First-principles data

Task: estimate the r2SCAN+rVV10 result for La3ZnO (Cmcm).
Answer: heat of formation -1.35 eV/atom

Task: estimate the DFT (r2SCAN) result for TiTa2Mo (F-43m, No. 216).
Answer: heat of formation 0.01 eV/atom

Task: estimate the DFT (r2SCAN) result for ZrW7 (P4/mmm, No. 123).
Answer: heat of formation 0.04 eV/atom

Task: estimate the optB86b-vdW result for RbSr(CO3)F (P-6m2).
Answer: heat of formation -2.56 eV/atom

Task: estimate the DFT (r2SCAN) result for Na5VO5 (Pbcm, No. 57).
Answer: heat of formation -2.08 eV/atom

Task: estimate the DFT (r2SCAN) result for LiSrSb (Pnma, No. 62).
Answer: heat of formation -1.14 eV/atom

Q: What does DFT (r2SCAN) give for CaAl12O19 (P63mc)?
A: The heat of formation is -3.31 eV/atom.
In the lab, CaAl12O19 (P63/mmc) shows a formation enthalpy of -3.5022 eV/atom (298 K).

Task: estimate the r2SCAN+D4 result for AsTeSe4 (C2/m, No. 12).
Answer: heat of formation 0.01 eV/atom

Q: What does DFT (r2SCAN) give for Mn5Co2 (R-3m)?
A: The heat of formation is -0.13 eV/atom.

Task: estimate the DFT (r2SCAN) result for VFe4Co (P4/mmm).
Answer: heat of formation -0.13 eV/atom

Q: What does DFT (r2SCAN) give for Li3Ga2 (R-3m, No. 166)?
A: The heat of formation is -0.35 eV/atom.

Q: What does DFT (r2SCAN) give for VSeBr (I-4m2, No. 119)?
A: The heat of formation is -1.08 eV/atom.